First-principles data

BiSb3Se2S4 (Pm) by LDA (remark: doubtful: it includes the strain energy of another functional's geometry) => energy of mixing ΔE_mix (reference states: BiSb3Se6 and BiSb3S6, both in space group Cm) -9.596 meV per atom
BiSb3Se5S (Pm, No. 6) by rev-vdW-DF2 => energy of mixing ΔE_mix (reference states: BiSb3Se6 and BiSb3S6, both in space group Cm) 6.827 meV per atom